Simulation summary

| crystal | symmetry | system | functional | remark | result |
|---|---|---|---|---|---|
| Cr4Ge5Hf2 | Ibam, orthorhombic | neutral Hf vacancy defect (VHf), 44-site supercell | PBEsol | doubtful | average nearest-neighbor outward relaxation at the defect site -0.061 Å; largest atomic shift in the host crystal 0.453 Å |
| molybdenum diarsenide | Cmc2_1, orthorhombic | neutral As vacancy defect (VAs) (5-fold site), 36-site supercell | r²SCAN | - | average nearest-neighbor outward relaxation at the defect site 0.058 Å; largest atomic shift in the host crystal 0.117 Å |
| TiWSi | Pnma | neutral Si-on-W antisite, 24-atom cell | r²SCAN | - | average nearest-neighbor outward relaxation at the defect site -0.019 Å; largest atomic shift in the host crystal 0.092 Å |
| ordered Ta0.5Nb0.5As0.5P0.5 | Pc, monoclinic | neutral P vacancy defect (VP) (next to 4 Nb and 2 Ta), 32-site supercell | r²SCAN | - | average nearest-neighbor outward relaxation at the defect site 0.047 Å; largest atomic shift in the host crystal 0.066 Å |
| Au4MgSi3Sr2 | P-4m2, tetragonal | neutral Mg vacancy defect (VMg), 40-site supercell | PBEsol | - | average nearest-neighbor outward relaxation at the defect site -0.139 Å; largest atomic shift in the host crystal 0.162 Å |
| AgBaF5 | P-1, triclinic | neutral F vacancy defect (VF) (site 3 of 5), 28-site supercell | r²SCAN | doubtful: a label or description may not fit the structure that was computed | average nearest-neighbor outward relaxation at the defect site 0.338 Å |
| AuC2Cr4Ga | P-6m2, hexagonal | neutral Ga on the Cr site (GaCr) (site 1 of 2), 32-site supercell | r²SCAN | doubtful: the cells may be in different spin or electronic states, so their differences needn't come from the stated change | average nearest-neighbor outward relaxation at the defect site 0.036 Å; largest atomic shift in the host crystal 0.142 Å |
| CdTe7Zn6 | R3m, rhombohedral | neutral Te vacancy defect (VTe) (site 5 of 7), 42-site supercell | HSE06 | - | average nearest-neighbor outward relaxation at the defect site -0.042 Å; largest atomic shift in the host crystal 1.181 Å |
| Pt3Cu2Al10 | I4/mmm | neutral Al-on-Pt antisite (site 1 of 2), 30-atom cell | r²SCAN | - | average nearest-neighbor outward relaxation at the defect site 0.075 Å; largest atomic shift in the host crystal 0.084 Å |
| V5Ru6Si | Cmmm | neutral V vacancy (next to 8 Ru), 36-atom cell | r²SCAN | - | average nearest-neighbor outward relaxation at the defect site -0.003 Å; largest atomic shift in the host crystal 0.117 Å |
| ScIn2AlN4 | R-3m | neutral In vacancy, 32-atom cell | PBEsol | - | average nearest-neighbor outward relaxation at the defect site 0.098 Å; largest atomic shift in the host crystal 0.129 Å |
| CaN6Y3Zr2 | C2/m, monoclinic | neutral N vacancy defect (VN) (next to 1 Ca, 3 Y and 2 Zr), 36-site supercell | r²SCAN | - | average nearest-neighbor outward relaxation at the defect site 0.084 Å; largest atomic shift in the host crystal 0.146 Å |
| CsCuCdSe2 | C2/m | neutral Cs vacancy, 30-atom cell | r²SCAN | - | average nearest-neighbor outward relaxation at the defect site -0.005 Å; largest atomic shift in the host crystal 0.725 Å |
| Pd15AuIn4 | P4/mmm | neutral Au-on-Pd antisite (site 1 of 6), 40-atom cell | r²SCAN | - | average nearest-neighbor outward relaxation at the defect site 0.016 Å; largest atomic shift in the host crystal 0.025 Å |
| ordered ZrTa0.25Nb0.75N2 | Amm2, orthorhombic | neutral Nb vacancy defect (VNb) (site 1 of 3), 32-site supercell | r²SCAN | - | average nearest-neighbor outward relaxation at the defect site 0.100 Å; largest atomic shift in the host crystal 0.129 Å |
| Hf4SiN3 | P63/mmc | neutral Si-on-N antisite (site 1 of 2), 64-atom cell | r²SCAN | - | average nearest-neighbor outward relaxation at the defect site 0.135 Å; largest atomic shift in the host crystal 0.175 Å |